Calculated properties

We ran PBE0-D3(BJ) on gaseous GeH3Ph and found that its Ge-H bond distance, center to ligand is 1.529 Å, its Ge-C bond distance, center to ligand is 1.939 Å, its IAO partial charge of the central Ge atom is 0.49 e and its QTAIM charge on the central Ge is 1.44 e.

When the transition state in the aqueous oxidation of the Ge-H bond of GeH(GeH3)2-H (a cluster model of germanium) by peracetic acid with HF (3 further explicit waters, etchant at 1 mol/L, its parts already together, one-step oxidation; at this point: Ge-O forms, H-O forms, Ge-H breaks and O-O breaks) is calculated with B3LYP-D4/C-PCM, the interatomic distance r(Ge-H) for the bond to the departing group is 1.632 Å, the imaginary frequency magnitude is 781 1/cm, the Ge-O distance (forming bond) is 3.006 Å and the forming bond–leaving group bond angle is 9 deg.

When the insertion GeH4(g) + SiCl2(g) → GeH3SiHCl2(g) is calculated with ωB97X-D3(BJ), the Ge–H bond distance (reacting bond, first reactant) is 1.53 Å, the first-reactant Mayer bond order for the Ge–H bond that undergoes reaction is 0.96 and the Hirshfeld stockholder charge of the first reactant's germanium atom is 0.24 e.

When gaseous GeH(SiH3) (name: hydrido(silyl)germanium) is calculated with ωB97X-D3(BJ), the distance from central Ge to ligand H is 1.587 Å, the Ge–Si interatomic distance is 2.428 Å and the θ_H-Ge-Si is 88 deg.